Calculated properties

Crystal  Theory  Remark  Result
film of tetragonal TiAlN2(001) [rock salt (100)] on rhombohedral InF3(01-12)  r2SCAN+rVV10  this method failed a lab check: work of separation  work of separation 2.35 J/m²
film of tetragonal BiOI(001) on cubic PbSe(100)  r2SCAN+rVV10  -  work of separation 0.284 J/m²; shortest distance across 3.60 Å; interface dipole -0.0381 eV